According to r2SCAN+U, FeCrF₅ [#2] has a mean Bader atomic volume of iron of 10.7 Å3, a mean Bader atomic volume of chromium of 7.3 Å3 and a mean Bader atomic volume of fluorine of 14.1 Å3.
According to DFT (r2SCAN), Pd₅Zn₃ [#55] has an E_f of -0.5 eV per atom.